First-principles data

F-terminated bixbyite In2O3(111) (3.4 F nm⁻²), reaction In* + 3 F* + SiCl4(g) → In vacancy + InF2Cl(g) + SiFCl3(g) at a top In atom (originally bonded to 3 O and 3 F), periodic surface cell, 1.78 nm² in area | ωB97M-V//r²SCAN+rVV10 (remark: r2SCAN+rVV10 missed its lab check on which materials etch) | overall energy of reaction per atom etched 5.48 eV
crystalline Cu [Fm-3m], etch reaction Cu(s) + 2 Hacac(g) → Cu(acac)2(g) + H2(g) | rev-vdW-DF2//r²SCAN+rVV10 (remark: only r2SCAN+rVV10 has a lab check's verdict) | overall energy of reaction per atom etched 1.27 eV
β-ZrF4 (100) surface, reaction Zr* + 4 F* + 2 HBr(g) → Zr vacancy + ZrF2Br2(g) + 2 HF(g) at a top Zr atom (originally bonded to 6 F), periodic surface cell, 1.54 nm² in area | HSE06-D3(BJ)//r²SCAN+rVV10 (remark: r2SCAN+rVV10 missed its lab check on which materials etch) | overall energy of reaction per atom etched 3.34 eV
bulk solid phase of InF3 [R-3c], etch reaction InF3(s) + 3 H(Me2amd)(g) → In(Me2amd)3(g) + 3 HF(g) (Me2amd = N,N'-dimethylacetamidinate) | r²SCAN+rVV10 | overall energy of reaction per atom etched 3.06 eV
bulk Ru [P63/mmc], etch reaction Ru(s) + Hacac(g) → Ru(acac)(g) + 0.5 H2(g) | r²SCAN+rVV10 (remark: another spin state is close in energy) | overall energy of reaction per atom etched 5.21 eV
bulk solid phase of LiF [Fm-3m], etch reaction LiF(s) + 2 CO(g) → LiF(CO)2(g) | r²SCAN+rVV10 | overall energy of reaction per atom etched 2.26 eV
CoCl2 (10-14), reaction Co* + 2 Cl* + 2 C2H6(g) → Co vacancy + Co(C2H5)2(g) + 2 HCl(g) at a top Co atom (originally bonded to 5 Cl), periodic surface cell, 1.49 nm² in area | ωB97M-V//r²SCAN+rVV10 (remark: r2SCAN+rVV10 missed its lab check on which materials etch; another spin state is close in energy) | overall energy of reaction per atom etched 7.41 eV
bulk solid phase of NiCl2 [R-3m], etch reaction NiCl2(s) + CH3CN(g) → NiCl2(CH3CN)(g) | HSE06-D3(BJ)//r²SCAN+rVV10 (remark: only r2SCAN+rVV10 has a lab check's verdict) | overall energy of reaction per atom etched 1.61 eV
bulk CuCl [F-43m], etch reaction CuCl(s) + CNCH3(g) → CuCl(CNCH3)(g) | r²SCAN+rVV10 | overall energy of reaction per atom etched -0.08 eV
α-AlF3(01-12) with one extra AlF3 formula unit, reaction Al* + 3 F* + 3 Ga(NMe2)3(g) → Al(NMe2)3(g) + 3 GaF(NMe2)2(g) at the added Al atom (originally bonded to 5 F), periodic surface cell, 1.92 nm² in area | ωB97M-V//r²SCAN+rVV10 (remark: r2SCAN+rVV10 missed its lab check on which materials etch) | overall energy of reaction per atom etched 4.30 eV
bulk MgF2 [P42/mnm], etch reaction MgF2(s) + pyridine(g) → MgF2(py)(g) (py = pyridine) | ωB97M-V//r²SCAN+rVV10 (remark: only r2SCAN+rVV10 has a lab check's verdict) | overall energy of reaction per atom etched 2.74 eV
bulk YF3 [Pnma], etch reaction YF3(s) + H2(g) → YHF2(g) + HF(g) | ωB97M-V//r²SCAN+rVV10 (remark: only r2SCAN+rVV10 has a lab check's verdict) | overall energy of reaction per atom etched 7.11 eV
unfunctionalized hexagonal La2O3(0001), reaction La* + 3 HCOOH(g) → La vacancy holding 3 H + La(HCOO)3(g) at a top La atom (originally bonded to 6 O), periodic surface cell, 1.20 nm² in area | rev-vdW-DF2//r²SCAN+rVV10 (remark: r2SCAN+rVV10 missed its lab check on which materials etch) | overall energy of reaction per atom etched -1.25 eV
fluorinated anatase TiO2(101) (10.3 F nm⁻²), reaction Ti* + 4 F* + 2 Al(CH3)3(g) → Ti vacancy + TiF2(CH3)2(g) + 2 AlF(CH3)2(g) at a top Ti atom (originally bonded to 4 O and 2 F), periodic surface cell, 1.16 nm² in area | HSE06-D3(BJ)//r²SCAN+rVV10 (remark: r2SCAN+rVV10 missed its lab check on which materials etch) | overall energy of reaction per atom etched 3.65 eV
ZnF2(110), reaction Zn* + 2 F* + Si(CH3)3(OCH3)(g) → Zn vacancy + ZnF(OCH3)(g) + SiF(CH3)3(g) at a top Zn atom (originally bonded to 5 F), 1.65 nm² cell | RPBE//r²SCAN+rVV10 (remark: r2SCAN+rVV10 missed its lab check on which materials etch) | overall energy of reaction per atom etched 1.60 eV
bulk solid phase of LaCl3 [P63/m], etch reaction LaCl3(s) + HI(g) → LaCl2I(g) + HCl(g) | HSE06-D3(BJ)//r²SCAN+rVV10 (remark: only r2SCAN+rVV10 has a lab check's verdict) | overall energy of reaction per atom etched 3.64 eV
bulk solid phase of SrF2 [Fm-3m], etch reaction SrF2(s) + H2(g) → SrHF(g) + HF(g) | ωB97M-V//r²SCAN+rVV10 (remark: only r2SCAN+rVV10 has a lab check's verdict) | overall energy of reaction per atom etched 6.76 eV
fluorinated beta-Ga2O3(010), 11.6 F/nm², reaction Ga* + 3 F* + Hdmae(g) → Ga vacancy + GaF2(dmae)(g) + HF(g) (dmae = 2-dimethylaminoethoxide) at a top Ga atom (originally bonded to 3 F and 2 O), periodic surface cell, 1.37 nm² in area | ωB97M-V//r²SCAN+rVV10 (remark: r2SCAN+rVV10 missed its lab check on which materials etch; the surface is metastable, as it has a lower form) | overall energy of reaction per atom etched 3.84 eV
β-ZrF4 (-111) surface, reaction Zr* + 4 F* + Ga(NMe2)3(g) → Zr vacancy + ZrF3(NMe2)(g) + GaF(NMe2)2(g) at a top Zr atom (originally bonded to 6 F), periodic surface cell, 1.80 nm² in area | rev-vdW-DF2//r²SCAN+rVV10 (remark: r2SCAN+rVV10 missed its lab check on which materials etch) | overall energy of reaction per atom etched 2.42 eV
bulk solid phase of LaF3 [P-3c1], etch reaction LaF3(s) + Hacac(g) → LaF2(acac)(g) + HF(g) | r²SCAN+rVV10 | overall energy of reaction per atom etched 4.16 eV
fluorinated α-Al2O3(0001) with 10.2 F/nm², reaction Al* + 3 F* + 3 Zn(C2H5)2(g) → Al vacancy + Al(C2H5)3(g) + 3 ZnF(C2H5)(g) at a top Al atom (originally bonded to 3 F and 3 O), for a reconstructed variant of the surface, lateral cell area 1.37 nm² | RPBE//r²SCAN+rVV10 (remark: r2SCAN+rVV10 missed its lab check on which materials etch; the starting site has a lower form; the surface has many rebuilt forms, and lower ones may exist) | overall energy of reaction per atom etched 4.99 eV
crystalline Rh [Fm-3m], etch reaction Rh(s) + Hacac(g) → Rh(acac)(g) + 0.5 H2(g) | RPBE//r²SCAN+rVV10 (remark: only r2SCAN+rVV10 has a lab check's verdict; another spin state is close in energy) | overall energy of reaction per atom etched 3.47 eV
bulk solid phase of MgCl2 [R-3m], etch reaction MgCl2(s) + Hacnac(g) → MgCl(acnac)(g) + HCl(g) (acnac = 4-iminopent-2-en-2-olate) | rev-vdW-DF2//r²SCAN+rVV10 (remark: only r2SCAN+rVV10 has a lab check's verdict) | overall energy of reaction per atom etched 2.00 eV
ScF3(100) at its fivefold site, reaction Sc* + 3 F* + 3 CH3OH(g) → Sc vacancy + Sc(OCH3)3(g) + 3 HF(g) at a top Sc atom (originally bonded to 5 F), periodic surface cell, 1.62 nm² in area | RPBE//r²SCAN+rVV10 (remark: r2SCAN+rVV10 missed its lab check on which materials etch; the vacancy's form may be peculiar to r2SCAN+rVV10) | overall energy of reaction per atom etched 6.36 eV